PBE0-D3(BJ)/SMD//B3LYP-D4 with no outer waters gives the aqueous conversion of [Fe(C7H6N2)(OH)(H2O)4]²⁺ (octahedral, sextet, ligand bound by 1 ring N, protonated at ring N) to [Fe(C7H6N2)(OH)(H2O)3]²⁺ (trigonal bipyramidal, sextet, ligand bound by 1 ring N, protonated at ring N) (balanced by liquid water; ligand, in any protonation state: benzimidazole) (remark: not checked against measurements) a standard Gibbs energy change at 25 °C of 14.3 kJ/mol.
ωB97M-V/SMD//B3LYP-D4 with no outer waters gives the aqueous conversion of [Zr(NH2O)(OH)3(H2O)2] (distorted pentagonal bipyramidal, singlet, ligand bound by 1 O on N and 1 amine N) to [Zr(NH2OH)(OH)4(H2O)] (octahedral, singlet, ligand bound by 1 O on N, protonated at amine N) (balanced by liquid water; ligand, in any protonation state: hydroxylamine) (remark: not checked against measurements) a standard Gibbs energy change at 25 °C of -4.1 kJ/mol.
LC-ωPBE-D3(BJ)/SMD//B3LYP-D4 with no outer waters predicts that the aqueous conversion of [ZrCl3(OH)2(H2O)]⁻ (octahedral, singlet) to [ZrCl3(OH)2(H2O)2]⁻ (pentagonal bipyramidal, singlet) (reaction balanced with liquid water) (remark: not checked against measurements) has a standard Gibbs energy change at 25 °C of 45.0 kJ/mol.
r2SCAN-D4/SMD//B3LYP-D4 with no outer waters gives the aqueous conversion of [ZrF(OH)4(H2O)]⁻ (distorted octahedral, singlet) to [ZrF(OH)4]⁻ (trigonal bipyramidal, singlet) (reaction balanced with liquid water) (remark: not checked against measurements) a standard Gibbs energy change at 25 °C of 8.4 kJ/mol.
LC-ωPBE-D3(BJ)/SMD//B3LYP-D4 with no outer waters predicts that the aqueous conversion of [RuF(OH)3(H2O)2]⁻ (octahedral, doublet) to [RuF(OH)3]⁻ (square planar, quartet) (reaction balanced with liquid water) (remark: not checked against measurements) has a standard Gibbs energy change at 25 °C of -17.3 kJ/mol.
ωB97M-V/SMD//B3LYP-D4 with 12 explicit outer waters and a learned potential's vibrations predicts that the aqueous conversion of [Zr(NH2O)(OH)3(H2O)2] (pentagonal bipyramidal, singlet, ligand bound by 1 O on N and 1 amine N) to [Zr(NH2OH)(OH)4(H2O)] (octahedral, singlet, ligand bound by 1 O on N, protonated at amine N) (balanced by liquid water; ligand, in any protonation state: hydroxylamine) (remark: not checked against measurements; unsure by about 10 kJ/mol) has a standard Gibbs energy change at 25 °C of 4.0 kJ/mol.
LC-ωPBE-D3(BJ)/SMD//B3LYP-D4 with no outer waters gives the aqueous conversion of [Cr(C2H6O7P2)(H2O)4]⁺ (octahedral, quartet, ligand bound by 2 phosphoryl O, protonated at alcohol O and phosphoryl O ×2) to [Cr(C2H6O7P2)(H2O)5]⁺ (octahedral, quartet, ligand bound by 1 phosphoryl O, protonated at alcohol O and phosphoryl O ×2) (balanced by liquid water; ligand, in any protonation state: 1-hydroxyethane-1,1-diphosphonate) (remark: not checked against measurements) a standard Gibbs energy change at 25 °C of 43.6 kJ/mol.
r2SCAN-D4/SMD//B3LYP-D4 with no outer waters predicts that the aqueous conversion of [ReO3(OH)(H2O)] (distorted trigonal bipyramidal, singlet) to [ReO3(OH)] (tetrahedral, singlet) (reaction balanced with liquid water) (remark: not checked against measurements) has a standard Gibbs energy change at 25 °C of -6.9 kJ/mol.
LC-ωPBE-D3(BJ)/SMD//B3LYP-D4 with no outer waters gives the aqueous conversion of [Ni(C7H5N2)(H2O)5]⁺ (octahedral, triplet, ligand bound by 1 ring N) to [Ni(C7H6N2)(OH)(H2O)3]⁺ (square pyramidal, triplet, ligand bound by 1 ring N, protonated at ring N) (balanced by liquid water; ligand, in any protonation state: benzimidazole) (remark: not checked against measurements) a standard Gibbs energy change at 25 °C of 3.7 kJ/mol.
ωB97M-V/SMD//B3LYP-D4 with no outer waters predicts that the aqueous conversion of [Cu(C3H2O4)(H2O)2]⁻ (T-shaped, singlet, ligand bound by 1 carboxyl O) to [Cu(C3H3O4)(OH)]⁻ (linear, singlet, ligand bound by 1 carboxyl O, protonated at carboxyl O) (balanced by liquid water; ligand, in any protonation state: malonate) (remark: not checked against measurements) has a standard Gibbs energy change at 25 °C of 0.4 kJ/mol.
ωB97M-V/SMD//B3LYP-D4 with no outer waters predicts that the aqueous conversion of [Zr(NO2)(OH)3(H2O)2] (distorted octahedral, singlet, ligand bound by 1 O) to [Zr(NO2)(OH)3(H2O)] (octahedral, singlet, ligand bound by 2 O) (balanced by liquid water; ligand, in any protonation state: nitrite) (remark: not checked against measurements) has a standard Gibbs energy change at 25 °C of -2.1 kJ/mol.
ωB97M-V/SMD//B3LYP-D4 with 12 explicit outer waters and a learned potential's vibrations predicts that the aqueous conversion of [Pb(C6H5N3)(H2O)4]²⁺ (square pyramidal, singlet, ligand bound by 1 ring N, protonated at ring N) to [Pb(C6H5N3)(H2O)5]²⁺ (octahedral, singlet, ligand bound by 1 ring N, protonated at ring N) (balanced by liquid water; ligand, in any protonation state: benzotriazole) (remark: not checked against measurements; unsure by about 10 kJ/mol) has a standard Gibbs energy change at 25 °C of 11.0 kJ/mol.
LC-ωPBE-D3(BJ)/SMD//B3LYP-D4 with no outer waters predicts that the aqueous conversion of [FeCl3(H2O)3] (distorted octahedral, sextet) to [FeCl3(H2O)2] (trigonal bipyramidal, sextet) (balanced by liquid water) (remark: not checked against measurements) has a standard Gibbs energy change at 25 °C of 2.7 kJ/mol.
ωB97M-V/SMD//B3LYP-D4 with no outer waters predicts that the aqueous conversion of [B(C3H3O4)(OH)2(H2O)] (tetrahedral, singlet, ligand bound by 1 carboxyl O, protonated at carboxyl O) to [B(C3H3O4)(OH)2] (trigonal planar, singlet, ligand bound by 1 carboxyl O, protonated at carboxyl O) (balanced by liquid water; ligand, in any protonation state: malonate) (remark: not checked against measurements) has a standard Gibbs energy change at 25 °C of -15.1 kJ/mol.
PBE0-D3(BJ)/SMD//B3LYP-D4 with no outer waters predicts that the aqueous conversion of [Hf(C3H6NO2)(OH)3(H2O)] (distorted octahedral, singlet, ligand bound by 1 amine N and 1 carboxyl O) to [Hf(C3H7NO2)(OH)4(H2O)] (octahedral, singlet, ligand bound by 1 carboxyl O, protonated at amine N) (balanced by liquid water; ligand, in any protonation state: L-alaninate) (remark: not checked against measurements) has a standard Gibbs energy change at 25 °C of 16.5 kJ/mol.
r2SCAN-D4/SMD//B3LYP-D4 with no outer waters predicts that the aqueous conversion of [Co(C2H7NO)2(H2O)2]²⁺ (octahedral, quartet, ligand bound by 2 alcohol OH and 2 amine N, protonated at coordinated alcohol O ×2) to [Co(C2H7NO)2(H2O)3]²⁺ (octahedral, quartet, ligand bound by 1 alcohol OH and 2 amine N, protonated at alcohol O and coordinated alcohol O) (balanced by liquid water; ligand, in any protonation state: ethanolamine) (remark: not checked against measurements) has a standard Gibbs energy change at 25 °C of 18.0 kJ/mol.
r2SCAN-D4/SMD//B3LYP-D4 with no outer waters gives the aqueous conversion of [Ti(C4H3O5)(OH)(H2O)2] (distorted octahedral, singlet, ligand bound by 1 alcohol O and 2 carboxyl O) to [Ti(C4H4O5)(OH)2(H2O)] (trigonal bipyramidal, singlet, ligand bound by 1 alcohol O and 1 carboxyl O, protonated at carboxyl O) (balanced by liquid water; ligand, in any protonation state: L-malate) (remark: not checked against measurements) a standard Gibbs energy change at 25 °C of 13.4 kJ/mol.
r2SCAN-D4/SMD//B3LYP-D4 with no outer waters gives the aqueous conversion of [Co(C6H5O)(H2O)5]⁺ (octahedral, quartet, ligand bound by 1 phenolic O) to [Co(C6H5O)(H2O)4]⁺ (trigonal bipyramidal, quartet, ligand bound by 1 phenolic O) (balanced by liquid water; ligand, in any protonation state: phenolate) (remark: not checked against measurements) a standard Gibbs energy change at 25 °C of 11.0 kJ/mol.
ωB97M-V/SMD//B3LYP-D4 with 12 explicit outer waters and a learned potential's vibrations gives the aqueous conversion of [Ti(H2NSO3)(OH)3(H2O)2] (octahedral, singlet, ligand bound by 1 amide N) to [Ti(H2NSO3)(OH)3(H2O)2] (octahedral, singlet, ligand bound by 1 sulfuryl O) (ligand, in any protonation state: sulfamate) (remark: not checked against measurements; unsure by about 10 kJ/mol) a standard Gibbs energy change at 25 °C of 5.0 kJ/mol.
LC-ωPBE-D3(BJ)/SMD//B3LYP-D4 with no outer waters gives the aqueous conversion of [Co(SO4)(H2O)5]⁺ (octahedral, singlet, ligand bound by 1 sulfuryl O) to [Co(HSO4)(OH)(H2O)4]⁺ (octahedral, quintet, ligand bound by 1 sulfuryl O, protonated at sulfuryl O) (balanced by liquid water; ligand, in any protonation state: sulfate) (remark: not checked against measurements) a standard Gibbs energy change at 25 °C of 37.7 kJ/mol.
LC-ωPBE-D3(BJ)/SMD//B3LYP-D4 with no outer waters gives the aqueous conversion of [Cd(C2H2N3)(H2O)5]⁺ (octahedral, singlet, ligand bound by 1 ring N) to [Cd(C2H2N3)(H2O)4]⁺ (trigonal bipyramidal, singlet, ligand bound by 1 ring N) (balanced by liquid water; ligand, in any protonation state: 1,2,4-triazole) (remark: not checked against measurements) a standard Gibbs energy change at 25 °C of -1.7 kJ/mol.
r2SCAN-D4/SMD//B3LYP-D4 with no outer waters gives the aqueous conversion of [Ba(NH3)(OH)(H2O)6]⁺ (distorted square antiprismatic, singlet) to [Ba(NH3)(OH)(H2O)5]⁺ (capped octahedral, singlet) (reaction balanced with liquid water) (remark: not checked against measurements) a standard Gibbs energy change at 25 °C of 17.1 kJ/mol.
PBE0-D3(BJ)/SMD//B3LYP-D4 with no outer waters gives the aqueous conversion of [Cu(C3H3NS)(H2O)5]²⁺ (octahedral, doublet, ligand bound by 1 ring N) to [Cu(C3H3NS)(H2O)4]²⁺ (square pyramidal, doublet, ligand bound by 1 ring N) (balanced by liquid water; ligand, in any protonation state: thiazole) (remark: not checked against measurements) a standard Gibbs energy change at 25 °C of -1.4 kJ/mol.
LC-ωPBE-D3(BJ)/SMD//B3LYP-D4 with no outer waters gives the aqueous conversion of [Al(C6H6O7)(H2O)3]⁺ (octahedral, singlet, ligand bound by 1 alcohol OH and 2 carboxyl O, protonated at carboxyl O and coordinated alcohol O) to [Al(C6H7O7)(OH)(H2O)4]⁺ (octahedral, singlet, ligand bound by 1 carboxyl O, protonated at alcohol O and carboxyl O ×2) (balanced by liquid water; ligand, in any protonation state: citrate) (remark: not checked against measurements) a standard Gibbs energy change at 25 °C of 55.2 kJ/mol.